DFT results

When zinc metal (Zn) [Fm-3m, no. 225] is calculated with DFT-r2SCAN, the D_calc is 7.571 g/cm^3, the ⟨dNN⟩ is 2.727 Å, the unit-cell edge length a is 3.857 Å and the Zn-site bond length averaged over the 12 nearest neighbours is 2.727 Å. Measurements on Zn (P63/mmc) find a density of 7.133 g/cm³ (at STP).
When SrMgTi2N4 [P4mm] is calculated with DFT-r2SCAN, the D_calc is 4.048 g/cm^3, the ⟨dNN⟩ is 1.994 Å, the unit-cell edge length a is 3.785 Å, the cell length c is 7.549 Å and the Mg-site bond length averaged over the 5 nearest neighbours is 2.577 Å.
We ran DFT-r2SCAN on CdSiN2 [I-42d, no. 122] and found that its D_calc is 5.947 g/cm^3, its ⟨dNN⟩ is 1.880 Å, its unit-cell edge length a is 4.801 Å, its cell length c is 8.164 Å and its N-site bond length averaged over the 4 nearest neighbours is 2.013 Å.
When ordered MgSe0.5S0.5 [P4/nmm, no. 129] (superlattice with a 4 + 4 repeat) is calculated with DFT-r2SCAN, the D_calc is 3.492 g/cm^3, the ⟨dNN⟩ is 2.603 Å, the unit-cell edge length a is 3.775 Å, the cell length c is 21.31 Å, the average distance from Se to its 6 nearest neighbors is 2.699 Å and the average distance from S to its 6 nearest neighbors is 2.636 Å.
We ran DFT-PBEsol on CsCdAs [P4/nmm, no. 129] and found that its D_calc is 5.794 g/cm^3, its ⟨dNN⟩ is 3.051 Å, its unit-cell edge length a is 4.608 Å, its cell length c is 8.646 Å and its Cs-site bond length averaged over the 9 nearest neighbours is 3.714 Å.
We ran DFT-r2SCAN on MgCd3Te3Se [R3m] and found that its D_calc is 5.162 g/cm^3, its ⟨dNN⟩ is 2.710 Å, its unit-cell edge length a is 9.078 Å, its cell length c is 11.13 Å and its Mg-site bond length averaged over the 4 nearest neighbours is 2.745 Å.
We ran rVV10 on PtTiTe3S [P3m1, no. 156] and found that its D_calc is 7.023 g/cm^3, its ⟨dNN⟩ is 2.669 Å, its unit-cell edge length a is 3.915 Å, its cell length c is 11.72 Å and its Ti-site bond length averaged over the 6 nearest neighbours is 2.693 Å.
When ScNiF6 [R-3] is calculated with DFT-r2SCAN, the D_calc is 3.489 g/cm^3, the ⟨dNN⟩ is 1.909 Å, the unit-cell edge length a is 5.149 Å, the cell length c is 13.53 Å and the Ni-site bond length averaged over the 6 nearest neighbours is 1.894 Å.
We ran DFT-r2SCAN on AuSnAs [P3m1, no. 156] and found that its D_calc is 9.936 g/cm^3, its ⟨dNN⟩ is 2.724 Å, its unit-cell edge length a is 3.924 Å, its cell length c is 4.897 Å and its Sn-site bond length averaged over the 6 nearest neighbours is 2.852 Å.
We ran r²SCAN+D3(BJ) on ZrTiSe6 [Pm] and found that its D_calc is 5.578 g/cm^3, its ⟨dNN⟩ is 2.497 Å, its unit-cell edge length a is 5.375 Å, its cell parameter along the b axis is 3.656 Å, its cell length c is 9.368 Å and its lattice angle β of the conventional cell is 97.54 degrees.
When Pd4CuAuSn4 [C2/m] is calculated with DFT-r2SCAN, the D_calc is 10.08 g/cm^3, the ⟨dNN⟩ is 2.700 Å, the unit-cell edge length a is 13.43 Å, the cell parameter along the b axis is 4.456 Å, the cell length c is 7.846 Å and the lattice angle β of the conventional cell is 125.4 degrees.
We ran DFT-r2SCAN on LaScAs [P4/nmm, no. 129] and found that its D_calc is 5.741 g/cm^3, its ⟨dNN⟩ is 2.979 Å, its unit-cell edge length a is 4.263 Å, its cell length c is 8.237 Å and its La-site bond length averaged over the 4 nearest neighbours is 3.171 Å.